First-principles data

compound; symmetry; case; method; remark; calculated band gap [eV]
HfPtS₄; P2/m; +2% biaxial strain parallel to (100); GW (G₀W₀@PBE); doubtful: the step to a band edge, which was taken from another method's bands, may not hold here; 1.29
AuSi₂N₃; Cmc2₁; -1.2% biaxial strain parallel to (100); r2SCAN meta-GGA; -; 2.00
ordered Ge₀.₅Si₁.₅C₃; Cm; +1.2% biaxial strain parallel to (010); r2SCAN+D3(BJ); -; 0.00
MoSe₂; -; 2D slab, at the lattice parameters of MoS₂; HSE06 hybrid DFT; -; 1.94
CsRbSnF₆; P3̄m1; P3̄m1 configuration, 100% heteroatomic pairs; HSE06@PBE; -; 7.82
HfSi2O6; C2; -; HSE06 hybrid DFT; -; 6.72
Cd₄SSeTe₂; Pm; +2.4% biaxial strain in (001), no Poisson relaxation; optB88-vdW; -; 0.00
Rb₄Si₂GeCS₂; Cm; ε_[100] = +1.6%, uniaxial; DFT (PBE); -; 1.06
BaSrHf2O6; P4/mmm; -3% biaxial strain in the (001) plane; DFT-LDA; -; 3.45
cubic perovskite CsMgF₃; -; -; HSE06@PBE; -; 8.80
SnPtTe₄; P3m1; -; HSE06 hybrid DFT; -; 0.00
HfTaAl₃C₄; P6̄m2; -; AM05; -; 0.00
MgCdSnGeO₆; R3; [11̄00] axis strained by +2%, remaining dimensions unchanged; HSE06@PBE; -; 2.99
Cs2SiF6; Fm-3m; on the lattice of Cs2GeF6; PBE0@PBE; -; 10.04
ordered In₀.₇₅Al₀.₂₅As; Cm; +0.75% shear, axes [001] and [010]; SCAN; -; 0.64
LiCu₃Al₄O₈; C2; -0.5% biaxial strain parallel to (010); DFT (PBEsol); -; 1.26